Mg2SeTe in P3m1 (at 4.5 GPa) was studied in r²SCAN, where its volume change equals -8.459 %.